platinum dialuminide (Fm-3m), randomly located aluminum vacancy defects (V_Al), 5.8 per 100 lattice sites, or 9% of the Al sites
functional: PBEsol
remark: the lattice partly rebuilt itself on relaxing; a cell changed shape, which a film might not allow
typical d_NN(Pt–Pt): 3.41 Å
typical interatomic distance from platinum to the closest aluminum atom: 2.50 Å
typical d_NN(Al–Al): 2.81 Å